First-principles data

- m-HfO2, Cu at an interstitial site (Cu_i), charge +2, spin 1/2, about Ci symmetry, nucleus: Hf with 7 O at 2.04 to 2.23 Å and 1 Cu at 2.55 Å, 2.55 Å from the atom with the most spin, mean of 2 alike: DFT-HSE06 (remark: hardly checked against measurements for such a metal; the isotropic part lacks core polarization) ¹⁷⁷Hf isotropic hyperfine parameter a_iso -5.49 MHz, b(¹⁷⁷Hf) in A∥ = a + 2b -0.32 MHz